{"formula": "zinc-blende ZnS(110), with one H2S for each top Zn, a third of them split into SH and H", "case": "surface S atom (bonded to 2 H and Zn; donating an H bond to Cl, donating an H bond to S; level with the adsorbate-free surface's top heavy atom) beside reacted HCl (split into Cl (on Zn) and H (on S)), coverage 0.82 per nm²", "xc": "r2SCAN+rVV10", "remark": "the surface is metastable, as it has a lower form; other products may be lower", "shortest S–H bond [angstrom]": 1.36, "longest S-H bond distance [angstrom]": 1.39, "r(S-Zn) [angstrom]": 2.43, "H···S distance of the donated hydrogen bond [angstrom]": 2.62, "H···Cl distance of the donated hydrogen bond [angstrom]": 2.11}